DFT results

r2SCAN+rVV10 predicts that a 6-atom Ru cluster on Si(111), with one CH3 on each top Si atom (lowest flat-lying form) (remark: may include a change of the surface itself; an atom lies within the surface; the lowest form lies wholly beneath the top layer; the flat form isn't level) has a shortest Ru-Ru bond length in the cluster of 2.73 Å, a distance to the nearest surface Si atom of 2.32 Å, a Hirshfeld net spin population N↑ − N↓ of the cluster of 0.0 μB and an adhesion energy from a single-point free-cluster reference at the supported geometry (positive if bound) of 27.34 eV.